Simulation summary

Na2BaTiO4 in I-42m was studied in r2SCAN shifted to the HSE06 gap, where its ordinary-ray index of refraction at a wavelength of 589 nm equals 1.84 and its RI at 589 nm (along c) equals 1.85. NaScC2N4 in Pbcn, No. 60 was studied in r2SCAN shifted to the HSE06 gap, where its refractive index for 589 nm light polarised parallel to the a-axis equals 2.51, its refractive index along the b axis at 589 nm equals 1.78 and its RI at 589 nm (along c) equals 1.77. Within r2SCAN+rVV10 shifted to the HSE06 gap, CsSb2 in C2/m is found to have a real part of the refractive index at 589 nm with the electric field 26° off the a axis of 3.22, a refractive index along the b axis at 589 nm of 3.02 and a RI at 589 nm (51° from the c axis) of 3.31. Within r2SCAN+rVV10 shifted to the HSE06 gap, SnCuYTe3 in Pnma, No. 62 is found to have a refractive index for 589 nm light polarised parallel to the a-axis of 5.05, a refractive index along the b axis at 589 nm of 5.20 and a RI at 589 nm (along c) of 5.11. DyLiS2 in R-3m, No. 166 was studied in r2SCAN shifted to the HSE06 gap, where its ordinary-ray index of refraction at a wavelength of 589 nm equals 2.47 and its RI at 589 nm (along c) equals 2.35. Mo4Y4O11 in Pbam, No. 55 was studied in r2SCAN+U shifted to the HSE06 gap, where its refractive index for 589 nm light polarised parallel to the a-axis equals 2.75, its refractive index along the b axis at 589 nm equals 2.74 and its RI at 589 nm (along c) equals 2.99. Ga10PtSr3O20 in C2/m, No. 12 was studied in r2SCAN shifted to the HSE06 gap, where its refractive index (589 nm, nearly ⊥ bc plane) equals 1.83, its refractive index along the b axis at 589 nm equals 1.86 and its RI at 589 nm (3° from the c axis) equals 1.89. Cs2PbI3Cl in Immm was studied in r2SCAN+rVV10 shifted to the HSE06 gap, where its refractive index for 589 nm light polarised parallel to the a-axis equals 1.97, its refractive index along the b axis at 589 nm equals 2.38 and its RI at 589 nm (along c) equals 2.09. ULiNa2O4 in I4/mmm, No. 139 was studied in r2SCAN+U shifted to the HSE06 gap, where its ordinary-ray index of refraction at a wavelength of 589 nm equals 1.83 and its RI at 589 nm (along c) equals 1.94. Within r2SCAN+rVV10 shifted to the HSE06 gap, Rb5AmO4 in Pmmn is found to have a refractive index for 589 nm light polarised parallel to the a-axis of 1.93, a refractive index along the b axis at 589 nm of 1.98 and a RI at 589 nm (along c) of 1.95. Within r2SCAN+rVV10 shifted to the HSE06 gap, C10H8MnN6O4S2 in P-1, No. 2 is found to have a real part of the refractive index at 589 nm with the electric field 30° off the a axis of 1.98, a n (λ = 589 nm, E at 50° to b) of 2.39 and a RI at 589 nm (30° from the c axis) of 4.00. Within r2SCAN shifted to the HSE06 gap, LiEuGaF6 in P-31c is found to have an ordinary-ray index of refraction at a wavelength of 589 nm of 1.48 and a RI at 589 nm (along c) of 1.49.